Calculated properties

| crystal | system | functional | remark | average Hf-O bond length to the surface before the kick [Å] | average Hf-Cl bond length to the surface before the kick [Å] | Hf-Cl bond distance internal to the group, pre-kick [Å] | total Bader charge of the group before recoil [e] | q(Hf) of the kicked atom (Bader partitioning, before recoil) [e] | mean Bader charge on the bonded Cl neighbors before the kick [e] |
|---|---|---|---|---|---|---|---|---|---|
| amorphous HfO2 with 6.7 OH per 100 Å², then with 6.7 OH per 100 Å² replaced by Cl | recoil ejection of HfCl from the surface, collective outward-normal kick to HfCl, 2 Hf-O and 3 Hf-Cl surface bonds, Hf 2.37 Å below the highest atom, 1.19 nm² cell, 0 K | r2SCAN | a learned potential made the glass | 1.97 | 2.60 | 2.38 | 1.84 | 2.48 | -0.65 |